Calculations on PbAtI (Cm) with DD-r2SCANH yield a calculated band gap of 2.88 eV. Calculations on Bi2TeS3 (P1) with HSE06 yield a calculated band gap of 1.08 eV.